Computed values

## AgBr6K2Mn (C2/m)
r2SCAN+U+rVV10 results
shortest Mn–Br distance: 2.58 Å
shortest Ag–Br distance: 2.66 Å
shortest K–Br distance: 3.25 Å

## DyGe2Pt (Immm)
r²SCAN results
nearest-neighbour Ge–Ge distance: 2.38 Å
shortest Pt–Ge distance: 2.48 Å
shortest Dy–Ge distance: 2.99 Å

## CsNa2LaCl6 (R3)
r2SCAN+rVV10 results
shortest Na–Cl distance: 2.72 Å
shortest La–Cl distance: 2.80 Å
shortest Cs–Cl distance: 3.35 Å

## Ba4Pd3O9 (P1)
r²SCAN results
shortest Pd–O distance: 1.96 Å
shortest Ba–O distance: 2.53 Å